Simulation summary

Hf3Si2 (P4/mbm) by r2SCAN, with independent particles → film's extinction coefficient k at 193 nm 2.24, film's refractive index n at 193 nm 2.13, thickness for an optical density of 3 at 193 nm 47 nm
GeLi2Te4Zn (I-4) by HSE06+D3 → calculated least direct gap 2.17 eV, density 4.94 g/cm³, energy above competing phases 24 meV/atom
CaFeMg30O32 (P4/mmm) by r2SCAN+U → formation energy -2.99 eV/atom
Ca2Ge3Pd (P6/mmm) by DFT-PBEsol → phonon-limited resistivity at 300 K along the best direction 26.61 μΩ cm, ratio of the highest to the lowest resistivity by direction 1.39, phonon-limited resistivity at 77 K by Ziman's formula 6.09 μΩ cm, rise of the phonon-limited resistivity with temperature at 300 K 0.353 % per K, Drude lifetime of the electrons at 300 K 13.3 fs, plasma energy in PBEsol 3.35 eV